Calculated properties

rVV10 gives a (0001)-oriented surface of Pt<sub>2</sub>Te (P6<sub>3</sub>/mmc) (8.7 Å thick film) a work function of 5.30 eV.